According to transition-state theory on r2SCAN+rVV10, the reaction N-H* + HfCp2Cl2 → N-Hf(C5H5)Cl2* + CpH (HfCp2Cl2 = dichlorobis(cyclopentadienyl)hafnium) on a-Si3N4 with 4.3 NH2/nm² and 4.3 NH/nm² (10 Pa gas pressure, 1.16 nm² cell) (remark: this method missed its lab check on sticking probabilities; a higher saddle may lie on the way; its edge-sharing tetrahedra may be unusually reactive; one patch of a glass that a learned potential made; the adsorbed and transition states count from slightly different forms of the surface; the slab has a lower form; with estimated vibrations) has a log10 of the prefactor of the reaction from the adsorbed state in s⁻¹ at 250 °C of 11.5 and a base-10 logarithm of the unimolecular rate constant from the adsorbed state in s⁻¹ at 250 °C of -5.0.
According to transition-state theory on r2SCAN+rVV10, the reaction [C2H3O2]* + RuCpEt(CO)2 → [C2H3O2]Ru(C5H5)Et(CO)* + CO (RuCpEt(CO)2 = dicarbonyl(cyclopentadienyl)(ethyl)ruthenium) at a full inhibitor layer of acetic acid (bound by AcOH → C2H3O2* + ½ H2; 7.6 per nm²), less one molecule per cell, on bare Ru(0001) (1.57 nm² cell, gas at 10 Pa) (remark: not checked against measurements; from a constrained structure, not a true saddle; with estimated vibrations) has a log10 of the prefactor of the reaction from the adsorbed state in s⁻¹ at 250 °C of 11.1 and a base-10 logarithm of the unimolecular rate constant from the adsorbed state in s⁻¹ at 250 °C of -16.3.
At the transition-state theory on r2SCAN+rVV10 level, the reaction Ru(tmm)(CO)3 → Ru(tmm)(CO)2* + CO (Ru(tmm)(CO)3 = tricarbonyl(trimethylenemethane)ruthenium) at a full inhibitor layer of ethanol (bound by EtOH + OH* → C2H5O* + H2O; 4.7 per nm²), less one molecule per cell, on amorphous Ta2O5 with 4.7 OH per nm² (1.27 nm² cell, gas at 10 Pa) (remark: not checked against measurements; a higher saddle may lie on the way; from a constrained structure, not a true saddle; one patch of a glass that a learned potential made; the constraint may raise the top; the slab has a lower form; with estimated vibrations) shows a log10 of the prefactor of the reaction from the adsorbed state in s⁻¹ at 250 °C of 12.8 and a base-10 logarithm of the unimolecular rate constant from the adsorbed state in s⁻¹ at 250 °C of -20.0.
According to transition-state theory on r2SCAN+rVV10, the reaction [C6H5S]* + Ru(tmm)(CO)3 → [C6H5S]Ru(tmm)(CO)2* + CO (Ru(tmm)(CO)3 = tricarbonyl(trimethylenemethane)ruthenium) at a full inhibitor layer of benzenethiol (bound by PhSH → C6H5S* + ½ H2; 5.4 per nm²), less one molecule per cell, on Cu (111), bare (10 Pa gas pressure, 1.48 nm² cell) (remark: not checked against measurements; a lower path may exist; from a constrained structure, not a true saddle; with estimated vibrations) has a log10 of the prefactor of the reaction from the adsorbed state in s⁻¹ at 250 °C of 13.0 and a base-10 logarithm of the unimolecular rate constant from the adsorbed state in s⁻¹ at 250 °C of -30.0.
At the transition-state theory on r2SCAN+rVV10 level, the reaction O-[C3H9Si]* + Ru(dmpd)2 → O-Ru(dmpd)* + [C3H9Si]dmpd (Ru(dmpd)2 = bis(2,4-dimethylpentadienyl)ruthenium) at a full inhibitor layer of (dimethylamino)trimethylsilane (bound by SiMe3(NMe2) + H* → SiC3H9* + C2H7N; 0.7 per nm²) on methyl-terminated amorphous SiO2 with residual OH (2.8 Si-CH3 and 1.4 OH per nm²), a model of SiOCH (10 Pa gas pressure, 1.45 nm² cell) (remark: not checked against measurements; from a constrained structure, not a true saddle; one patch of a glass that a learned potential made; the slab may have a lower form; with estimated vibrations) shows a log10 of the prefactor of the reaction from the adsorbed state in s⁻¹ at 250 °C of 13.9 and a base-10 logarithm of the unimolecular rate constant from the adsorbed state in s⁻¹ at 250 °C of -13.7.
According to transition-state theory on r2SCAN+rVV10, the reaction O-H* + Hf(MeCp)2Me2 → O-Hf(MeCp)2Me* + CH4 (Hf(MeCp)2Me2 = dimethylbis(methylcyclopentadienyl)hafnium) at a full inhibitor layer of aniline (bound by aniline + OH* → C6H6N* + H2O; 4.2 per nm²) on a-HfO2 slab with 6.7 surface OH per nm² (10 Pa gas pressure, 1.19 nm² cell) (remark: not checked against measurements; crowded by its periodic images; from a constrained structure, not a true saddle; one patch of a glass that a learned potential made; with estimated vibrations) has a log10 of the prefactor of the reaction from the adsorbed state in s⁻¹ at 250 °C of 11.3 and a base-10 logarithm of the unimolecular rate constant from the adsorbed state in s⁻¹ at 250 °C of -37.1.
At the transition-state theory on r2SCAN+rVV10 level, the reaction RuCp2 → C10H9Ru* + H* (by C-H scission, with the H going to the surface's N; RuCp2 = bis(cyclopentadienyl)ruthenium) at a full inhibitor layer of ethanol (bound by EtOH → C2H5O* + ½ H2; 6.7 per nm²) on clean (100) surface of TiN (10 Pa gas pressure, 1.78 nm² cell) (remark: not checked against measurements; from a constrained structure, not a true saddle; with estimated vibrations) shows a log10 of the prefactor of the reaction from the adsorbed state in s⁻¹ at 250 °C of 12.8 and a base-10 logarithm of the unimolecular rate constant from the adsorbed state in s⁻¹ at 250 °C of -25.3.
According to transition-state theory on r2SCAN+rVV10, the reaction O-[C3H9Si]* + Hf(NMe2)4 → O-Hf(NMe2)3* + [C3H9Si]NMe2 (Hf(NMe2)4 = tetrakis(dimethylamido)hafnium) at a full inhibitor layer of (dimethylamino)trimethylsilane (bound by SiMe3(NMe2) + H* → SiC3H9* + C2H7N; 2.7 per nm²) on amorphous Al2O3 with 7.2 OH per nm² (1.11 nm² cell, gas at 10 Pa) (remark: not checked against measurements; from a constrained structure, not a true saddle; one patch of a glass that a learned potential made; the slab has a lower form; the true top may be higher; with estimated vibrations) has a log10 of the prefactor of the reaction from the adsorbed state in s⁻¹ at 250 °C of 9.9 and a base-10 logarithm of the unimolecular rate constant from the adsorbed state in s⁻¹ at 250 °C of -12.0.
According to transition-state theory on r2SCAN+rVV10, the reaction Ru(tmm)(CO)3 → Ru(tmm)(CO)2* + CO (Ru(tmm)(CO)3 = tricarbonyl(trimethylenemethane)ruthenium) on H-terminated Si0.5Ge0.5(100)-(2×1) (one H per dimer atom) (10 Pa gas pressure, 1.22 nm² cell) (remark: this method missed its lab check on sticking probabilities; one random arrangement of the alloy; with estimated vibrations) has a log10 of the prefactor of the reaction from the adsorbed state in s⁻¹ at 250 °C of 12.2 and a base-10 logarithm of the unimolecular rate constant from the adsorbed state in s⁻¹ at 250 °C of -5.8.
According to transition-state theory on r2SCAN+rVV10, the reaction [S]* + Si2Cl6 → Cl* + [S]Si(SiCl3)Cl2* at a full inhibitor layer of butanethiol (bound by BuSH → C4H9* + S* + ½ H2; 2.7 per nm²) on W (110), bare (10 Pa gas pressure, 1.48 nm² cell) (remark: not checked against measurements; an unconfirmed saddle; with estimated vibrations) has a log10 of the prefactor of the reaction from the adsorbed state in s⁻¹ at 400 °C of 12.4 and a base-10 logarithm of the unimolecular rate constant from the adsorbed state in s⁻¹ at 400 °C of 3.7.
At the transition-state theory on r2SCAN+rVV10 level, the reaction Hf(MeCp)2Me2 → C14H19Hf* + H* (by C-H scission; Hf(MeCp)2Me2 = dimethylbis(methylcyclopentadienyl)hafnium) on Pt (111), bare (10 Pa gas pressure, 1.07 nm² cell) (remark: this method missed its lab check on sticking probabilities; a lower path may exist; a lower, reacted state exists; its electronic state is in doubt; with estimated vibrations) shows a log10 of the prefactor of the reaction from the adsorbed state in s⁻¹ at 250 °C of 12.5 and a base-10 logarithm of the unimolecular rate constant from the adsorbed state in s⁻¹ at 250 °C of 10.7.
According to transition-state theory on r2SCAN+rVV10, the reaction TiCl4 → TiCl3* + Cl* on a-TiO2 slab with 4.1 surface OH per nm² (10 Pa gas pressure, 1.46 nm² cell) (remark: this method missed its lab check on sticking probabilities; one patch of a glass that a learned potential made; the adsorbed molecule has a nearly broken bond; with estimated vibrations) has a log10 of the prefactor of the reaction from the adsorbed state in s⁻¹ at 250 °C of 13.1 and a base-10 logarithm of the unimolecular rate constant from the adsorbed state in s⁻¹ at 250 °C of 9.2.
At the transition-state theory on r2SCAN+rVV10 level, the reaction Mo(PhEt)2 → Mo(PhEt)* + PhEt* (Mo(PhEt)2 = bis(ethylbenzene)molybdenum) at a full inhibitor layer of butylphosphonic acid (bound by BuPO3H2 → PC4H10O3* + ½ H2; 5.9 per nm²), less one molecule per cell, on Mo (110), bare (10 Pa gas pressure, 1.54 nm² cell) (remark: not checked against measurements; a structure isn't fully relaxed; a surface atom is drawn up, over an unknown barrier; from a constrained structure, not a true saddle; its electronic state is in doubt; the inhibitors move aside, over an unknown barrier; the reference layer relaxed to a lower form; with estimated vibrations) shows a log10 of the prefactor of the reaction from the adsorbed state in s⁻¹ at 250 °C of 13.7 and a base-10 logarithm of the unimolecular rate constant from the adsorbed state in s⁻¹ at 250 °C of -69.0.
According to transition-state theory on r2SCAN+rVV10, the reaction O-[C3H9Si]* + MoO2Cl2 → O-MoOCl2(O[C3H9Si])* at a full inhibitor layer of (dimethylamino)trimethylsilane (bound by SiMe3(NMe2) + H* → SiC3H9* + C2H7N; 2.7 per nm²) on amorphous MoO3, OH coverage 4.1 nm⁻² (native MoOx model) (10 Pa gas pressure, 1.46 nm² cell) (remark: not checked against measurements; from a constrained structure, not a true saddle; one patch of a glass that a learned potential made; with estimated vibrations) has a log10 of the prefactor of the reaction from the adsorbed state in s⁻¹ at 400 °C of 13.2 and a base-10 logarithm of the unimolecular rate constant from the adsorbed state in s⁻¹ at 400 °C of 5.9.
At the transition-state theory on r2SCAN+rVV10 level, the reaction Hf(MeCp)2Me2 → Hf(MeCp)2Me* + Me* (Hf(MeCp)2Me2 = dimethylbis(methylcyclopentadienyl)hafnium) on amorphous WO3 with 4.1 OH/nm² (model of the native oxide on W) (10 Pa gas pressure, 1.46 nm² cell) (remark: this method missed its lab check on sticking probabilities; one patch of a glass that a learned potential made; with estimated vibrations) shows a log10 of the prefactor of the reaction from the adsorbed state in s⁻¹ at 250 °C of 11.9 and a base-10 logarithm of the unimolecular rate constant from the adsorbed state in s⁻¹ at 250 °C of 4.5.
According to transition-state theory on r2SCAN+rVV10, the reaction MoCl5 → MoCl4* + Cl* on Cu2O(100) model of the Cu native oxide, with 5.6 bridging OH sites per nm² (10 Pa gas pressure, 1.43 nm² cell) (remark: this method missed its lab check on sticking probabilities; a lower path may exist; a spin crossing wasn't calculated; an electron probably moves on adsorption; includes a rearrangement of the surface; with estimated vibrations) has a log10 of the prefactor of the reaction from the adsorbed state in s⁻¹ at 250 °C of 13.1 and a base-10 logarithm of the unimolecular rate constant from the adsorbed state in s⁻¹ at 250 °C of 6.9.